Formula  Symmetry  Functional  Calculated band gap [eV]
rhombohedral Tl4CeBi3S8  R-3m, rhombohedral  HSE06 hybrid DFT  1.15